First-principles data

| compound | case | theory | remark | result |
|---|---|---|---|---|
| stepped (000$\bar{1}$) surface of 4H-SiC (bilayer step height), all other surface sites capped by H | reaction CH3* + H* → CH4(g) (recombinative desorption) at an atom of a step's edge and a top atom bonded to it (Si-CH3 and C-H), cell cross-section 2.62 nm² parallel to the surface | HSE06-D3(BJ)//r2SCAN+rVV10 | not checked against measurements | reaction energy to the separated products 2.67 eV; energy of reaction to the adsorbed products (desorption not included) 2.44 eV; desorption energy of the gaseous product 0.23 eV |
| H atom transfer from adsorbed CH$_{3}$C(CH)CH$_{2}$ to the Si-terminated Mo$_{3}$Si(110) surface, leaving CH$_{3}$C(CH)CH* | - | r2SCAN+rVV10//rev-vdW-DF2 | not checked against measurements | ΔE$_{rxn}$ (species adsorbed separately) 0.06 eV |
| the reaction SiC(CH3)(NCH3)2* → Me-amd* + Si* on Ru(10-11) | Me-amd: N,N'-dimethylacetamidinate | rev-vdW-DF2 | not checked against measurements | ΔE$_{rxn}$ (species adsorbed separately) -1.45 eV |
| scission of surface-bound OCHNCHC(O)O into surface-bound CHNCHO and CO$_{2}$ on Cu(111) | - | RPBE//rev-vdW-DF2 | not checked against measurements | ΔE$_{rxn}$ (species adsorbed separately) -0.19 eV |